{"compound": "orthorhombic In2TeSe", "space_group": "Pmn21, #31", "system": "ultrathin sheet, layer count 2", "method": "PBEsol+D3(BJ)", "calculated smallest valence-to-conduction band gap at the same k-point [eV]": 0.954}